LaMg<sub>2</sub>Pt in Cmcm, orthorhombic / r2SCAN / Fermi-level density of states g(E<sub>F</sub>) in the presence of SOC: 0.49 per eV per atom / cohesion energy calculated with SO coupling: 3.84 eV atom⁻¹
Ni<sub>2</sub>Pt<sub>4</sub>Cu<sub>5</sub> in P2/m, monoclinic / r2SCAN / Fermi-level density of states g(E<sub>F</sub>) in the presence of SOC: 0.68 per eV per atom / cohesion energy calculated with SO coupling: 4.53 eV atom⁻¹
V<sub>2</sub>PtSi<sub>2</sub> in P4/mbm, tetragonal / r2SCAN / Fermi-level density of states g(E<sub>F</sub>) in the presence of SOC: 0.15 per eV per atom / cohesion energy calculated with SO coupling: 5.37 eV atom⁻¹
Sc<sub>5</sub>Bi<sub>4</sub>Te in I4/m, tetragonal / r2SCAN+rVV10 / Fermi-level density of states g(E<sub>F</sub>) in the presence of SOC: 0.31 per eV per atom
Ni<sub>2</sub>RhPt<sub>6</sub> in C2/m, monoclinic / r2SCAN / Fermi-level density of states g(E<sub>F</sub>) in the presence of SOC: 0.74 per eV per atom / cohesion energy calculated with SO coupling: 5.10 eV atom⁻¹
Ba<sub>2</sub>IrAgN in P4/mmm, tetragonal / r2SCAN+rVV10 / Fermi-level density of states g(E<sub>F</sub>) in the presence of SOC: 0.37 per eV per atom
MgAu<sub>3</sub>In in Cm, monoclinic / r2SCAN / Fermi-level density of states g(E<sub>F</sub>) in the presence of SOC: 0.23 per eV per atom
ordered Ba<sub>3</sub>PtI<sub>0.5</sub>Br<sub>1.5</sub> in C2/m, monoclinic / r2SCAN+rVV10 / Fermi-level density of states g(E<sub>F</sub>) in the presence of SOC: 0.40 per eV per atom
Ca2PdAu in Fm-3m / r2SCAN / Fermi-level density of states g(E<sub>F</sub>) in the presence of SOC: 0.54 per eV per atom
K<sub>4</sub>Au<sub>7</sub>Ge<sub>2</sub> in R-3m, rhombohedral / r2SCAN / Fermi-level density of states g(E<sub>F</sub>) in the presence of SOC: 0.23 per eV per atom
SrPd<sub>3</sub>AuIn in P-6m2, hexagonal / r2SCAN / Fermi-level density of states g(E<sub>F</sub>) in the presence of SOC: 0.35 per eV per atom
Eu<sub>2</sub>GaI in P2<sub>1</sub>/m, monoclinic / r2SCAN+rVV10 / Fermi-level density of states g(E<sub>F</sub>) in the presence of SOC: 0.85 per eV per atom
PtAgIn<sub>4</sub> in P4/mmm, tetragonal / r2SCAN / Fermi-level density of states g(E<sub>F</sub>) in the presence of SOC: 0.33 per eV per atom
MnCu<sub>3</sub>Au<sub>4</sub> in Pmma, orthorhombic / r2SCAN / Fermi-level density of states g(E<sub>F</sub>) in the presence of SOC: 0.29 per eV per atom
BiSc6Se5 in C2/m / r2SCAN / Fermi-level density of states g(E<sub>F</sub>) in the presence of SOC: 0.54 per eV per atom
Ca<sub>6</sub>IrAg<sub>5</sub> in Cmmm, orthorhombic / r2SCAN / Fermi-level density of states g(E<sub>F</sub>) in the presence of SOC: 0.62 per eV per atom
Sc<sub>3</sub>Mg<sub>3</sub>Pt<sub>2</sub> in P-62m, hexagonal / r2SCAN / Fermi-level density of states g(E<sub>F</sub>) in the presence of SOC: 0.65 per eV per atom / cohesion energy calculated with SO coupling: 4.15 eV atom⁻¹
Sc2Au4ZnSn in R-3m / r2SCAN / Fermi-level density of states g(E<sub>F</sub>) in the presence of SOC: 0.44 per eV per atom
Y3Ir2Cu2Si4 in Immm / r2SCAN / Fermi-level density of states g(E<sub>F</sub>) in the presence of SOC: 0.48 per eV per atom / cohesion energy calculated with SO coupling: 5.60 eV atom⁻¹
Ca<sub>2</sub>Au<sub>3</sub>Si in Cm, monoclinic / r2SCAN / Fermi-level density of states g(E<sub>F</sub>) in the presence of SOC: 0.38 per eV per atom
NaZr3Te6 in P-3m1 / r2SCAN+rVV10 / Fermi-level density of states g(E<sub>F</sub>) in the presence of SOC: 0.36 per eV per atom
Ta<sub>14</sub>NbRh in Cmmm, orthorhombic / r2SCAN / Fermi-level density of states g(E<sub>F</sub>) in the presence of SOC: 1.04 per eV per atom / cohesion energy calculated with SO coupling: 7.39 eV atom⁻¹
SrGaSn in P3m1 / r2SCAN / Fermi-level density of states g(E<sub>F</sub>) in the presence of SOC: 0.37 per eV per atom
NbRuIr<sub>2</sub> in P4/mmm, tetragonal / r2SCAN / Fermi-level density of states g(E<sub>F</sub>) in the presence of SOC: 0.66 per eV per atom / cohesion energy calculated with SO coupling: 6.86 eV atom⁻¹